Calculated properties

Crystal  Symmetry  experiment  Theory  Remark  Bulk over shear modulus  Longitudinal sound speed [km/s]  Transverse sound speed [km/s]  Mean sound speed [km/s]  Debye temperature [K]  Minimum lattice thermal conductivity [W/(m K)]
Sr2CoPtN  P4/mmm  -  r2SCAN  metallic, and in good metals electrons carry most of the heat  1.92  4.25  2.36  2.63  287  0.67
Nb6PdPt  Pm-3  -  r2SCAN  metallic, and in good metals electrons carry most of the heat  2.44  5.56  2.86  3.21  369  0.94
Bi6SnTe10  R-3m  -  r²SCAN+rVV10  -  1.59  2.76  1.61  1.79  163  0.31
YPd3  P63/mmc  YPd3 (Pm-3m): Debye temperature = 312 K (polycrystal, calorimetric, low-temperature specific heat)  r2SCAN  metallic, and in good metals electrons carry most of the heat  2.90  4.49  2.18  2.45  282  0.74